Q: What does LAK on r²SCAN geometries give for an O atom (bonded to 2 Ga and 1 Zn; 2.86 Å from the defect) at an O vacancy (charge 0; the missing O was bonded to 2 Ga and 1 Zn; nearest metals Ga at 1.5 Å, Ga at 1.6 Å, Zn at 1.9 Å, Ga at 3.5 Å and Zn at 3.5 Å) in amorphous mixed oxide of indium, gallium and zinc in the atomic proportions 1:3:2 (remark: such values missed their lab check; a learned potential made the glass)?
A: The quadrupole coupling C_Q of ¹⁷O is 3.50 MHz.

Task: estimate the r2SCAN meta-GGA result for an O atom (bonded to 4 Ga; 2.47 Å from the defect) at interstitial H (charge -1; as H on metal; nearest metals Ga at 1.7 Å, Ga at 1.8 Å, Ga at 2.7 Å, Ga at 3.2 Å and Ga at 3.2 Å) in amorphous In-Ga mixed oxide with a molar In-to-Ga ratio of 1:5 (remark: such values missed their lab check; a learned potential made the glass; usually not the lowest form at this charge).
Answer: quadrupole coupling C_Q of ¹⁷O 2.15 MHz and field-gradient asymmetry η 0.85

Q: What does r2SCAN meta-GGA give for an O atom (bonded to 3 Ga; 3.93 Å from the defect) at an O vacancy holding two H (charge +2; as one H on metal and a hydroxyl; the missing O was bonded to 3 Ga; nearest metals Ga at 1.7 Å, Ga at 2.1 Å, Ga at 2.9 Å, Ga at 3.3 Å and Ga at 3.4 Å) in amorphous Ga2O3 (remark: such values missed their lab check; a learned potential made the glass)?
A: The quadrupole coupling C_Q of ¹⁷O is 5.81 MHz and the field-gradient asymmetry η is 0.29.

Q: What does HSE06 on r²SCAN geometries give for an O atom (of a hydroxyl; neighbours Zn at 2.02 Å (which has 4 O), Zn at 2.06 Å (4 O), Zn at 2.07 Å (2 O); H at 1.017 Å; 1.02 Å from the defect) at interstitial H (charge -1; as a hydroxyl; nearest metals Zn at 2.5 Å, Zn at 2.5 Å, Zn at 2.6 Å, Zn at 2.6 Å and Zn at 2.9 Å) in amorphous Ga-Zn mixed oxide with a molar Ga-to-Zn ratio of 1:5 (remark: such values missed their lab check; a learned potential made the glass; it may ionize in a larger cell; metals trap two of the electrons, and in HSE06 such forms are almost never as stable as charge +1; includes a lasting rearrangement of the glass; the sign means little, as η is near 1)?
A: The quadrupole coupling C_Q of ¹⁷O is 2.85 MHz and the field-gradient asymmetry η is 0.88.

Q: What does LAK on r²SCAN geometries give for an O atom (bonded to 1 In and 2 Ga; 2.75 Å from the defect) at an O vacancy holding one H (charge +1; as H on metal; the missing O was bonded to 1 In and 2 Ga; nearest metals Ga at 1.8 Å, Ga at 2.0 Å, In at 2.6 Å, In at 3.3 Å and In at 3.3 Å) in amorphous In-Ga mixed oxide with a molar In-to-Ga ratio of 2:1 (remark: such values missed their lab check; a learned potential made the glass)?
A: The quadrupole coupling C_Q of ¹⁷O is 5.07 MHz.

Task: estimate the HSE06 on r²SCAN geometries result for an O atom (bonded to 1 In and 3 Zn; 2.89 Å from the defect) at interstitial H (charge +1; as a hydroxyl; nearest metals In at 2.6 Å, Zn at 2.7 Å, In at 2.8 Å, In at 2.8 Å and Ga at 2.9 Å) in amorphous mixed oxide of indium, gallium and zinc in the atomic proportions 5:1:6 (remark: such values missed their lab check; a learned potential made the glass).
Answer: quadrupole coupling C_Q of ¹⁷O -1.60 MHz

Q: What does HSE06 on r²SCAN geometries give for an O atom (bonded to 4 In; 3.27 Å from the defect) at an O vacancy holding one H (charge -1; as H on metal; the missing O was bonded to 4 In; nearest metals In at 1.7 Å, In at 2.3 Å, In at 2.4 Å, In at 2.7 Å and In at 3.2 Å) in amorphous In-Ga oxide (In:Ga = 3:1) (remark: such values missed their lab check; a learned potential made the glass; it may ionize in a larger cell; metals trap two of the electrons, and in HSE06 such forms are almost never as stable as charge +1)?
A: The quadrupole coupling C_Q of ¹⁷O is 2.69 MHz.

Task: estimate the r2SCAN meta-GGA result for an O atom (bonded to 3 Ga and 1 Zn; to 1 In and 3 Ga without the defect; 3.01 Å from the defect) at interstitial H (charge -1; as a hydroxyl; nearest metals Ga at 2.3 Å, Ga at 2.4 Å, In at 2.7 Å, In at 2.8 Å and In at 3.0 Å) in amorphous mixed oxide of indium, gallium and zinc in the atomic proportions 2:3:1 (remark: such values missed their lab check; a learned potential made the glass; metals trap two of the electrons, and in HSE06 such forms are almost never as stable as charge +1; includes a lasting rearrangement of the glass).
Answer: quadrupole coupling C_Q of ¹⁷O 2.05 MHz and field-gradient asymmetry η 0.88

Q: What does r2SCAN meta-GGA give for an O atom (bonded to 2 In, 1 Ga and 1 Zn; 3.92 Å from the defect) at interstitial H (charge -1; as a hydroxyl; nearest metals Ga at 2.4 Å, In at 2.5 Å, Ga at 2.7 Å, Zn at 2.7 Å and In at 2.7 Å) in amorphous mixed oxide of indium, gallium and zinc in the atomic proportions 2:1:1 (remark: such values missed their lab check; a learned potential made the glass; metals trap two of the electrons, and in HSE06 such forms are almost never as stable as charge +1; includes a lasting rearrangement of the glass)?
A: The quadrupole coupling C_Q of ¹⁷O is -1.99 MHz and the field-gradient asymmetry η is 0.29.

Q: What does LAK on r²SCAN geometries give for an O atom (bonded to 2 In, 1 Ga and 1 Zn; to 1 In, 1 Ga and 1 Zn without the defect; 2.88 Å from the defect) at interstitial H (charge -1; as a hydroxyl; nearest metals Zn at 2.5 Å, Zn at 2.6 Å, Zn at 2.6 Å, Ga at 2.7 Å and In at 2.7 Å) in amorphous mixed oxide of indium, gallium and zinc in the atomic proportions 2:1:3 (remark: such values missed their lab check; a learned potential made the glass; it may ionize in a larger cell; metals trap two of the electrons, and in HSE06 such forms are almost never as stable as charge +1)?
A: The quadrupole coupling C_Q of ¹⁷O is -3.85 MHz.

Task: estimate the LAK on r²SCAN geometries result for an O atom (bonded to 1 Ga and 2 Zn; 2.41 Å from the defect) at interstitial H (charge -1; as H on metal; nearest metals Ga at 1.7 Å, Zn at 1.8 Å, Zn at 2.3 Å, Ga at 2.4 Å and Ga at 3.5 Å) in amorphous mixed oxide of indium, gallium and zinc in the atomic proportions 1:1:2 (remark: such values missed their lab check; a learned potential made the glass; usually not the lowest form at this charge).
Answer: quadrupole coupling C_Q of ¹⁷O 3.17 MHz

Task: estimate the r²SCAN with semicore states result for an O atom (bonded to 1 In, 1 Ga and 1 Zn at 1.84 to 2.03 Å) in amorphous mixed oxide of indium, gallium and zinc in the atomic proportions 4:1:1 (melt-quench model no. 6, without defects) (remark: such values missed their lab check; a learned potential made the glass).
Answer: quadrupole coupling C_Q of ¹⁷O 4.25 MHz